First-principles data

crystal & space group & case & theory & remark & result & observed \\
\hline
monoclinic GdSiBO$_5$ & P2$_1$/c, monoclinic & - & r2SCAN meta-GGA & - & atomic volume 10.8 A^3/atom & - \\
cubic Mn$_{17}$Fe$_{12}$ & I-43m, cubic & - & r2SCAN meta-GGA & - & shear modulus 63 GPa; Young's modulus 155 GPa & - \\
YNiB2 & Pnma & spin-orbit: if heavy & linear response in r2SCAN & - & electron-phonon coupling strength 0.60 & - \\
monoclinic CuHgO$_2$ & C2/m, monoclinic & temperature: 300, grain: 50 & Boltzmann equation in PET-OMat, on a structure that the potential relaxed and DFT didn't & - & mean phonon thermal conductivity κ$_{ph}$ at 300 K from the Peierls-Boltzmann equation with a learned interatomic potential 9.63 W m⁻¹ K⁻¹; lattice contribution to the thermal conductivity at 300 K, maximum over all directions (Boltzmann transport, machine-learnt potential) 16.88 W m⁻¹ K⁻¹; MLIP-BTE phonon thermal conductivity at 300 K, minimised over all directions 1.62 W m⁻¹ K⁻¹; ratio of κ$_L$ along the most conductive direction to that along the least conductive at 300 K (Boltzmann transport, ML interatomic potential) 10.40; isotopically pure mean κ$_L$ at 300 K (MLIP, BTE) 9.71 W m⁻¹ K⁻¹; mean frequency-normalised phonon linewidth at 300 K from MLIP-based Boltzmann transport 2.32 % & - \\
hexagonal FeOF & P-6m2, hexagonal & - & r2SCAN+U & - & formation energy per atom -2.02 eV/atom & - \\
cubic MgPtBe$_4$ & F-43m, cubic & - & r2SCAN meta-GGA & - & density 6.96 g/cc; signed distance to the hull of all other phases (positive above) -27 meV per atom; cohesive energy E$_c$ 4.26 eV/atom & - \\
A15 Mo$_3$Ge & Pm-3n, cubic & - & r2SCAN meta-GGA & - & bulk elastic modulus 253 GPa & - \\
rhombohedral TlYS$_2$ & R-3m, rhombohedral & - & DD-r2SCANH with spin-orbit coupling & - & DD-r²SCANH E$_g$(min. direct) − E$_g$(fundamental) 1.28 eV & - \\
monoclinic Ti$_4$Nb$_2$GaAlH$_2$ & C2, monoclinic & spin-orbit: if heavy & r2SCAN with the coupling to phonons & - & Sommerfeld constant from r2SCAN with any spin-orbit coupling correction included 24.79 mJ/(mol K²) & - \\
Cs5Co9CuAs10 & P-1 & - & r2SCAN meta-GGA & - & density 5.97 g/cc; signed distance to the hull of all other phases (positive above) 14 meV per atom; cohesive energy E$_c$ 3.50 eV/atom; N(E$_F$) 0.44 per eV per atom & - \\
K3NaMg2Si2O8 & Pca21 & - & r2SCAN+rVV10 & - & bulk elastic modulus 66 GPa & - \\
rhombohedral Y$_2$O$_3$ & R-3c, rhombohedral & temperature: 300 & HSE06 hybrid DFT & - & κ$_L$,c (300 K, BTE, HSE06) 12.51 W m⁻¹ K⁻¹ & Y2O3 (Ia-3): thermal conductivity 13.5 W/(m K) (approximate value) \\
monoclinic HfTaONSe$_2$ & P2$_1$, monoclinic & - & G0W0 from r2SCAN (with r2SCAN's spin-orbit coupling added) & - & calculated G0W0+SOC direct band gap 2.62 eV; calculated G0W0+SOC direct–fundamental gap difference 0.37 eV & - \\
hexagonal V$_3$C$_2$P & P6$_3$/mmc, hexagonal & start: r²SCAN & G0W0 from r2SCAN & - & τ$_e$ at 2 eV (G₀W₀) 2.5 fs; mean free path for inelastic scattering of 2 eV electrons at the G0W0 level 0.5 nm; G0W0 hole lifetime at 2 eV 5.3 fs; G0W0 hole inelastic mean free path at 2 eV 2.5 nm; mean free path for inelastic scattering of 5 eV electrons at the G0W0 level 0.4 nm & - \\
orthorhombic Zn$_3$As$_2$ & Cmmm, orthorhombic & - & r2SCAN meta-GGA & - & net magnetic moment μ 0.00 μB per atom & - \\
orthorhombic SrFe$_2$O$_4$ & Cmc2$_1$, orthorhombic & - & HSE06 hybrid DFT & - & calculated electronic band gap 4.60 eV & - \\
La2NbIr3Be12 & P6/mmm & - & r2SCAN meta-GGA & - & 300 K resistivity of 8-nm-wide square nanowires calculated with the r²SCAN functional 18.9 uOhm cm & - \\
CdGeO$_3$ perovskite & Pnma, orthorhombic & temperature: 300, bands: hse06, carriers: electrons, doping: 19 & derived from HSE06 and from r2SCAN's bands fitted to HSE06's (with spin-orbit coupling) & - & bandgap calculated with spin–orbit coupling (SOC) 2.94 eV & - \\
ilmenite-type MgGeO$_3$ & - & temperature: 300 & r2SCAN meta-GGA & - & c-axis phonon thermal conductivity κ$_{ph}$ at T = 300 K (Boltzmann transport equation, r²SCAN meta-GGA) 14.70 W m⁻¹ K⁻¹; r2SCAN isotope effect P = (κ$_{pure}$ − κ$_{nat}$)/κ$_{nat}$ on the lattice thermal conductivity at 300 K 2.8 % & - \\
cubic Sc$_3$MgC & Pm-3m, cubic & - & DFT-LDA & the magnetic order is undecided & net magnetic moment μ 0.13 μB per atom & - \\
orthorhombic Mg$_2$CdAs$_2$ & Fdd2, orthorhombic & - & r2SCAN+rVV10 & - & formation energy per atom -0.52 eV/atom & - \\
tetragonal CuSi$_2$BAs$_4$ & I-4, tetragonal & - & r2SCAN meta-GGA & - & shear modulus 65 GPa; Young's modulus 158 GPa & - \\
AuInSiTe4 & C2 & - & Boltzmann equation in r2SCAN+rVV10 & - & relative coherence contribution to the lattice thermal conductivity at 300 K (BTE, r2SCAN) 4.30 %; κ$_{ph}$ anisotropy ratio (max/min, 300 K, r2SCAN-BTE) 3.91; r2SCAN BTE phonon thermal conductivity κ$_{ph}$ in the direction of poorest heat conduction at 300 K 0.43 W m⁻¹ K⁻¹; average phonon linewidth-to-frequency ratio at 300 K from the Boltzmann transport equation with r2SCAN 2.63 %; average lattice thermal conductivity at 300 K from the Boltzmann transport equation with r2SCAN 1.02 W m⁻¹ K⁻¹ & - \\
tetragonal Zr$_2$CN & I4$_1$/amd, tetragonal & spin-orbit: if heavy & phonons alone in r2SCAN, at 300 K & - & electron-phonon resistivity ρ$_e$-ph at T = 300 K 13.68 uOhm cm; electron λ$_{mfp}$ (300 K, r2SCAN, any SOC correction applied) 9.4 nm & - \\